Task: estimate the DFT-r2SCAN result for Os₃Tc₂C (10-12) [P6₃/mmc, No. 194].
Answer: γ_surf 2.79 J m⁻²

Q: What does DFT-r2SCAN give for Cr₂B₅ (10-12) [P-3m1, No. 164]?
A: The γ_surf is 2.56 J m⁻².

Task: estimate the r²SCAN+rVV10 result for Ga₅Ta₂Ti₂Sb₃ (011) [P2, No. 3].
Answer: γ_surf 1.43 J m⁻²

Task: estimate the DFT-r2SCAN result for the (0001) surface of Sc7Ti2TaN10 [P63/mmc].
Answer: γ_surf 3.32 J m⁻²

Q: What does DFT-r2SCAN give for the (112) surface of Ac2O3 [Cmcm]?
A: The γ_surf is 0.80 J m⁻².

Task: estimate the DFT-r2SCAN result for the (100) surface of Ta2W3Si10 [C2/m].
Answer: γ_surf 2.45 J m⁻²

Q: What does DFT-r2SCAN give for the (061) surface of SrAuAl4 [Cmcm] (remark: perhaps lowered by a distortion)?
A: The γ_surf is 0.86 J m⁻².

Task: estimate the r²SCAN+rVV10 result for the (011) surface of YBeGe2 [Cmcm].
Answer: γ_surf 0.90 J m⁻²